| Crystal | Space group | Method | Im(ñ) of the film at 365 nm | n (film, λ = 365 nm) |
|---|---|---|---|---|
| TmSiO | P6₃mc | r2SCAN with the gap of HSE06, with independent particles | 1.36 | 4.20 |